Calculated properties

Zr in place of one Si atom 4.2 Å below the Si-terminated TaSi2(10-12) surface by rev-vdW-DF2 => Zr height above the topmost atoms of the clean surface -3.99 Å, off-site displacement of Zr 0.21 Å, nearest-neighbor Zr–Si distance 2.71 Å, nearest-neighbor Zr–Ta distance 2.79 Å, QTAIM charge of Zr 1.07 e, largest shift in a host atom's position 0.37 Å